formula & space group & case & theory & remark & result \\
\hline
Ta/1T-HfS$_{2}$ monolayer with one upper-face S monovacancy (one Ta atom, no substrate) & - & where the adatom comes to rest after approaching the upper face & r²SCAN+rVV10 & this method missed its lab check & out-of-plane position relative to the sheet centre plane 2.12 Å \\
bixbyite indium(III) oxide & No. 206 & N atom occupying an O lattice site (NO) & DFT (r2SCAN) & this charge state isn't settled & net atomic charge of N from Bader analysis, defect charge state +3 -0.19 e; net atomic charge of N from Bader analysis, defect charge state +2 -0.59 e; net atomic charge of N from Bader analysis, defect charge state 0 -1.21 e; net atomic charge of N from Bader analysis, defect charge state -1 -1.55 e \\
hexagonal gallium nitride & - & Sc–vacancy complex (ScGa–VN), total magnetic moment 0 μB for q = +1 and 1 μB for q = 0 & HISS & from an extrapolated curve; such barriers missed their lab check, and real ones can be far lower & E$_{b}$,n (classical, CC diagram, q = +1 before capture) 0.03 eV \\
aqueous reaction HCl + [Si(OH)3(OAl(OH)3)]⁻ → Si(OH)4 + [AlCl(OH)3]⁻ & - & 1 molar in pure water, molecules treated as undissociated, explicit solvent omitted & PBE0-D3(BJ)/SMD//B3LYP-D4 & checked against only a few measurements & ΔG$_{rxn}$ at 25 °C -30.4 kJ/mol \\
gas-phase dissociative ionization e⁻ + InCl(NMe2) → In(NMe2) + Cl⁺ + 2 e⁻ & - & - & PBE0-D3(BJ)//ωB97X-D3(BJ) & not checked against measurements & thermodynamic threshold energy at 0 K 15.50 eV \\
pristine (100) surface of TiN & - & reaction MoO2Br2 → MoO2Br* + Br* at a full inhibitor layer of acetylacetone (enol) (bound by Hacac → C5H7O2* + ½ H2; 3.4 per nm²), less one molecule per cell,, surface cell area 1.78 nm² & rev-vdW-DF2//r²SCAN+rVV10 & not checked against measurements; from a constrained structure, not a true saddle; the top may be a constrained point on the way into the layer & transition-state level, with the zero of energy at the separated reactants -0.64 eV; change in transition-state energy on inhibition, inhibited minus uninhibited, most favourable site on each surface 2.84 eV \\
Zn(C$_{2}$H$_{5}$)(acac)(a) → Zn(C$_{2}$H$_{5}$)(a) + acac(a) on iridium(111) & - & acac: acetylacetonate & RPBE//rev-vdW-DF2 & - & forward activation barrier from the adsorbed reactant 0.04 eV; saddle-point energy with respect to the gaseous reactant 0.00 eV \\
gas-phase dissociation AlH3(PMe3) → AlH3 + PMe3 & - & - & CCSD(T)//ωB97X-D3(BJ) & not checked against measurements & BDE at 0 K 1.09 eV \\